GaZnCuCo (P4mm, #99) was studied in DFT (r2SCAN), where its resistivity times mean free path along worst axis equals 14.3 ×10⁻¹⁶ Ω m².

Within r2SCAN+rVV10, Rb2Y2NpSe6 (C2/m) is found to have a magnetic moment of 0.00 μB/atom.

Within r2SCAN+rVV10 shifted to the HSE06 gap, CeLi3Cl7 (Cm, #8) is found to have a refractive index at long wavelengths of 1.87, an electronic permittivity of 3.48, a refractive index at 589 nm of 2.02, a birefringence at long wavelengths of 0.044, a birefringence at 589 nm of 0.061 and an onset of direct absorption at 1 per μm of 2.61 eV.

Within DFT (r2SCAN), ordered SrCd0.5Zn0.5OS (P3m1, #156) is found to have a formation energy of -1.98 eV/atom.